{"compound": "Bi3AsS3", "space_group": "P2_1/m", "method": "r²SCAN+rVV10", "E_form [eV/atom]": -0.27}
{"compound": "Ta6S", "space_group": "P-1", "method": "r²SCAN, from the optical spectrum", "plasma frequency of the conduction electrons [eV]": 2.00}
{"compound": "TiGeO4", "space_group": "I4_1md", "system": "temperature: 300", "method": "r2SCAN", "max. principal κ_L (300 K, BTE, r2SCAN) [W/m·K]": 8.19, "isotope-pure κ_ph at T = 300 K, averaged over directions (BTE, r2SCAN) [W/m·K]": 7.90, "four-phonon contribution to the total scattering rate of heat-carrying phonons at 300 K (BTE, r2SCAN) [%]": 11.2, "Λ at κ_cum/κ_L = 0.5 (r2SCAN phonon BTE, 300 K) [nm]": 8.6, "κ_L along a at 300 K (BTE, r2SCAN) [W/m·K]": 8.19, "κ_ph(300 K) parallel to b from the Peierls–Boltzmann equation at the r²SCAN level [W/m·K]": 8.19}
{"compound": "Zr4PdGa", "space_group": "I422", "method": "r2SCAN", "density ρ [g/cm³]": 7.40, "energy above the convex hull of competing phases [meV atom⁻¹]": 22, "cohesive energy [eV/atom]": 5.43, "total density of states (TDOS) at E_F [per eV per atom]": 1.01}
{"compound": "Ag2HgSnTe4", "space_group": "I-42m", "system": "temperature: 300", "method": "Boltzmann equation in the hybrid HSE06", "avg. phonon linewidth/frequency (300 K, BTE, HSE06) [%]": 5.52, "proportion of lattice thermal conductivity due to interband phonon tunnelling at 300 K (Boltzmann transport, HSE06) [%]": 6.26}
{"compound": "Zn2Ti3O8", "space_group": "P4_332", "method": "r2SCAN", "max. principal κ_L (300 K, BTE, r2SCAN) [W/m·K]": 8.20}
{"compound": "La2Al17", "space_group": "R-3m", "system": "compare: mixture", "method": "BEEF-vdW against the same mixture relaxed again", "BEEF-vdW energy relative to the mixture of competing phases [meV atom⁻¹]": 21}
{"compound": "CaCuSi2", "space_group": "Cmcm", "system": "(131) surface", "method": "r2SCAN", "surface energy γ [J/m²]": 0.92}